Within HSE06 on r2SCAN+rVV10 geometries, a vacuum-separated ZrO2 (001) slab containing 6 cation layers and constructed from the monoclinic structure (space group P21/c) (added O coverage of 1 per 27 Å² on each face, bound as peroxide) (remark: not checked against measurements) is found to have an E_surf (mean of both faces, relative to the crystal and free O2 at 0 K) of 1.62 J/m², an E_form from bulk monoclinic P21/c and free molecular O2 at 0 K of 453.6 meV per cation, a ΔE_rxn for bare film + O2 → surface peroxide, per O added (negative if exothermic) of 0.248 eV, an absolute vacuum-level difference between the two surfaces of 0.01 eV and an ionization potential change ΔI compared with the bare slab (bulk valence band top to vacuum level, both faces averaged) of -0.04 eV.